DFT results

Calculations on Sn<sub>4</sub>SF<sub>6</sub> (R3) with r2SCAN+rVV10 yield an E<sub>b</sub> (hydrogenic acceptor) of 68.1 meV, a hydrogenic acceptor radius of 5.4 Å, a hydrogenic donor binding energy of 48.9 meV, a donor Bohr radius of 7.3 Å and a static dielectric constant for point-charge screening of 21.2. With r²SCAN, we obtain for Pb<sub>4</sub>SiS<sub>5</sub> (P1) an E<sub>b</sub> (hydrogenic acceptor) of 24.5 meV, a hydrogenic acceptor radius of 12.7 Å and a static dielectric constant for point-charge screening of 23.1. Calculations on TiPb<sub>9</sub>O<sub>11</sub> (P4) with r2SCAN+rVV10 yield an E<sub>b</sub> (hydrogenic acceptor) of 98.8 meV, a hydrogenic acceptor radius of 3.9 Å, a hydrogenic donor binding energy of 21.4 meV, a donor Bohr radius of 17.1 Å and a static dielectric constant for point-charge screening of 19.9. With r2SCAN+rVV10, we obtain for ordered Cs<sub>0.5</sub>Rb<sub>0.5</sub>SnI<sub>2</sub>Br (P2<sub>1</sub>) an E<sub>b</sub> (hydrogenic acceptor) of 0.7 meV, a hydrogenic acceptor radius of 164.0 Å, a hydrogenic donor binding energy of 1.8 meV, a donor Bohr radius of 60.8 Å and a static dielectric constant for point-charge screening of 64.7. With r2SCAN+rVV10, we obtain for molybdenum disulfide (P-6m2) an E<sub>b</sub> (hydrogenic acceptor) of 156.9 meV, a hydrogenic acceptor radius of 4.9 Å, a hydrogenic donor binding energy of 207.7 meV, a donor Bohr radius of 3.7 Å and a static dielectric constant for point-charge screening of 9.3. With r2SCAN+rVV10, we obtain for TiTl<sub>8</sub>O<sub>6</sub> (R-3) an E<sub>b</sub> (hydrogenic acceptor) of 7.6 meV, a hydrogenic acceptor radius of 22.3 Å, a hydrogenic donor binding energy of 8.8 meV, a donor Bohr radius of 19.0 Å and a static dielectric constant for point-charge screening of 42.9. Calculations on ordered In<sub>1.5</sub>Al<sub>0.5</sub>S<sub>3</sub> (R3) with r²SCAN yield an E<sub>b</sub> (hydrogenic acceptor) of 43.89 meV, a hydrogenic acceptor radius of 8.9 Å, a hydrogenic donor binding energy of 6.02 meV, a donor Bohr radius of 66.3 Å and a static dielectric constant for point-charge screening of 18.1. With r2SCAN+rVV10, we obtain for BiLiSe<sub>2</sub> (Fd-3m) an E<sub>b</sub> (hydrogenic acceptor) of 3.3 meV, a hydrogenic acceptor radius of 25.3 Å and a static dielectric constant for point-charge screening of 80.5.